DFT results

1. Mn impurity at the fcc Cu Σ9 (221)[11̄0] symmetric tilt GB, boundary loaded with 1.3 solute atoms per nm²: r²SCAN (remark: this method missed its lab check) segregation energy at the most stable site, relative to the most stable site in bulk Cu (negative = bound) -0.11 eV